DFT results

Calculations on Na$_{3}$Sb (Pmm2, no. 25) (lattice fixed to that of Ag$_{3}$Sb) with LDA yield a density of states N(E) averaged over approximately E$_{F}$ ± 0.2 eV of 0.261 states/eV per atom and an average v$_{F}$ of 7.440 10⁵ m/s.
With PET-OMat-S (machine-learned potential), we obtain for beta-Ge3N4 (P63/m) (+1% biaxial strain in the (0001) plane) a strain-induced change in total energy of 3.051 meV atom⁻¹ and a mean biaxial stress (tension positive) of 3.785 GPa.
Calculations on HfSn$_{2}$N$_{4}$ (P2$_{1}$/m, no. 11) (at a pressure of 5 GPa) with PBE0@PBE yield a theoretical electronic band gap of 2.85 eV.
With PET-MAD-S 1.6 (machine-learned potential), we obtain for a sheet of HfSn2Te3S2Se (+1% biaxial strain in its plane) a strain-induced change in total energy of 1.821 meV atom⁻¹ and an average in-plane stress (tensile positive) of 0.650 N/m.
Calculations on Janus SnSSe (P3m1) (+1.2% biaxial strain in the (0001) plane) with HSE06@PBE yield a theoretical min. direct gap of 1.651 eV.
Calculations on rhombohedral BiAlO3 (R3c) with GGA-PBEsol (remark: without LO-TO splitting) yield a top zone-centre optical mode of 720 cm⁻¹.
With PW91, we obtain for a 2D slab of MgZnCl$_{4}$ an electron affinity of 3.55 eV.
With BLYP, we obtain for Fe$_{5}$W$_{3}$ (Im$\bar{3}$m, no. 229) a theoretical electronic band gap of 0.00 eV.
Calculations on Al$_{2}$PSb (R3m, no. 160) (-2% [0001] uniaxial strain) with WC yield a hole effective mass (harmonic mean over directions) of 0.220 m₀.
With PET-OMat-S (machine-learned potential), we obtain for KAgH2O2 (Amm2) (at 6 GPa) a cell volume per atom of 11.8 A^3/atom.
Calculations on AuAg4 (Ccce) (on the lattice of AuSn4) with r²SCAN yield an average nearest-neighbor distance of 2.791 Å.
With GGA-PBEsol, we obtain for SC16 GaAs (Pa$\bar{3}$, no. 205) (at a pressure of 2 GPa) (remark: doubtful) a lowest zone-center optical phonon frequency (negative if imaginary) of 60.95 cm⁻¹.
With GGA-PBEsol, we obtain for InTaN$_{2}$O (C2/m, no. 12) (at a pressure of 12 GPa) a hole effective mass (harmonic mean over directions) of 0.355 m₀.
With rev-vdW-DF2, we obtain for Sn$_{5}$Ge$_{3}$O$_{8}$ (Cm, no. 8) (at a pressure of 0.5 GPa) a longest O–neighbour distance in the first coordination sphere of 2.419 Å and a (V − V$_{0}$)/V$_{0}$ of -1.991 %.
Calculations on Co$_{2}$OS (P$\bar{6}$m2, no. 187) (at a pressure of 2.5 GPa) with PW91 yield a theoretical electronic band gap of 0.00 eV.
With rSCAN, we obtain for Cd5SSe4 (R3m) (+2% biaxial strain in the (001) plane) a cell volume per atom of 28.8 A^3/atom.